Calculated properties

Compound & Symmetry & Method & Formation energy [eV per atom] \\
\hline
MoCoSi & Pnma, #62 & PBEsol & -0.55 \\